gaseous RuH2Cl2, name: dichlorodihydridoruthenium by CCSD(T)//ωB97X-D3(BJ) (remark: not checked against measurements) -> VIE 10.07 eV, first adiabatic ionization energy (cation relaxes to a rearranged structure) 9.11 eV, EA_vert 2.43 eV, AEA 2.69 eV, anion VDE 2.94 eV
gaseous SiMe2(tBu), name: (tert-butyl)dimethylsilicon by r2SCAN-D4//ωB97X-D3(BJ) (remark: not checked against measurements) -> VIE 7.13 eV, adiabatic ionization energy (AIE) 6.13 eV, EA_vert 0.23 eV, anion VDE 1.33 eV
gaseous TiOBr, name: bromooxotitanium by ωB97M-V//ωB97X-D3(BJ) (remark: not checked against measurements; unsure, as CCSD(T) disagrees) -> VIE 8.77 eV, adiabatic ionization energy (AIE) 8.16 eV
gaseous Ga(O2CH)2, name: bis(formato)gallium by B2GP-PLYP-D3(BJ)//ωB97X-D3(BJ) (remark: not checked against measurements) -> VIE 8.60 eV, adiabatic ionization energy (AIE) 7.08 eV, EA_vert 1.49 eV, AEA with rearrangement upon electron attachment 2.63 eV, VDE (rearranged anion) 3.72 eV
gaseous NbF2, name: niobium difluoride by CCSD(T)//ωB97X-D3(BJ) (remark: not checked against measurements) -> VIE 8.28 eV, adiabatic ionization energy (AIE) 8.16 eV, EA_vert 1.06 eV, AEA 1.11 eV, anion VDE 1.14 eV
gaseous SiEt2Cl2, name: dichlorodiethylsilane by PBE0-D3(BJ)//ωB97X-D3(BJ) (remark: not checked against measurements) -> VIE 9.95 eV, adiabatic ionization energy (AIE) 9.36 eV
gaseous OF2, name: oxygen difluoride by r2SCAN-D4//ωB97X-D3(BJ) (remark: not checked against measurements) -> VIE 12.77 eV, adiabatic EA with a considerably stretched optimized anion 2.69 eV, VDE of the anion (substantial bond elongation) 3.89 eV
gaseous SnFI3, name: fluorotriiodotin by CCSD(T)//ωB97X-D3(BJ) (remark: not checked against measurements) -> VIE 9.87 eV, adiabatic ionization energy (AIE) 9.58 eV, AEA 2.69 eV
gaseous YCp3, name: tris(cyclopentadienyl)yttrium by PBE0-D3(BJ)//ωB97X-D3(BJ) (remark: not checked against measurements) -> VIE 6.92 eV, adiabatic ionization energy (AIE) 6.82 eV, EA_vert 0.18 eV
gaseous TaMe, name: methyltantalum by B2GP-PLYP-D3(BJ)//ωB97X-D3(BJ) (remark: not checked against measurements) -> VIE 6.89 eV, adiabatic ionization energy (AIE) 6.88 eV, EA_vert 0.36 eV, AEA 0.44 eV, anion VDE 0.51 eV
gaseous Cu(O2CH), name: (formato)copper by B2GP-PLYP-D3(BJ)//ωB97X-D3(BJ) (remark: not checked against measurements; the double hybrid and the other functionals disagree) -> VIE 10.17 eV, adiabatic ionization energy (AIE) 9.71 eV
gaseous Rh(OAc)3, name: tris(acetato)rhodium by r2SCAN-D4//ωB97X-D3(BJ) (remark: not checked against measurements) -> VIE 8.33 eV, adiabatic ionization energy (AIE) 8.22 eV, EA_vert 0.17 eV, AEA 1.65 eV, anion VDE 3.21 eV
gaseous VOCl3, name: trichlorooxovanadium by ωB97M-V//ωB97X-D3(BJ) (remark: not checked against measurements) -> VIE 11.88 eV, adiabatic ionization energy (AIE) 11.55 eV
gaseous AuCl(NH3), name: amminechlorogold by B2GP-PLYP-D3(BJ)//ωB97X-D3(BJ) (remark: not checked against measurements) -> VIE 9.18 eV, adiabatic ionization energy (AIE) 9.11 eV, EA_vert 0.37 eV, adiabatic EA with the anion optimized to a complex of weakly interacting fragments 0.37 eV, VDE (fragmented anion, loosely held together) 2.62 eV
gaseous InCl3(thf), name: trichloro(tetrahydrofuran)indium by r2SCAN-D4//ωB97X-D3(BJ) (remark: not checked against measurements) -> VIE 9.99 eV, adiabatic ionization energy (AIE) 9.70 eV, EA_vert 0.27 eV, adiabatic EA with the anion optimized to a complex of weakly interacting fragments 1.65 eV, VDE (fragmented anion, loosely held together) 3.65 eV
gaseous CHClI2, name: chlorodiiodomethane by PBE0-D3(BJ)//ωB97X-D3(BJ) -> VIE 9.13 eV